DFT results

gas-phase ligand-exchange reaction Hf(C2H5)2F2 + Zn(C2H5)2 → Hf(C2H5)3F + Zn(C2H5)F
functional: ωB97X-D3(BJ)
Hf-C distance (new bond in the first product): 2.22 Å
Hf-C Mayer bond order (new bond in the first product): 0.98
Hirshfeld charge on the Hf in the first product: 0.81 e
Zn-F distance (new bond in the second product): 1.76 Å
Zn-F Mayer bond order (new bond in the second product): 0.79
Hirshfeld charge on the Zn in the second product: 0.56 e

transition state of the gas-phase reaction HfCp2Cl2 + cyclo[CH2SiH2CH2SiH2] → Hf(CH2SiH2CH2SiH2(cyclo[CHCHCHCHCH]))CpCl2, singlet path; second reactant: a molecular model of a carbosilane ring of two Si; surface modeled: a low-k organosilicate
functional: ωB97X-D3(BJ)
remark: another of the model's groups binds in the highest saddle, which may lie too low
Hf-C distance (breaking bond): 2.56 Å
Hf-C Mayer bond order (breaking bond): 0.71
Si-C distance (breaking bond): 2.05 Å
Si-C Mayer bond order (breaking bond): 0.70
Hf-C distance (forming bond): 2.44 Å
Hf-C Mayer bond order (forming bond): 0.54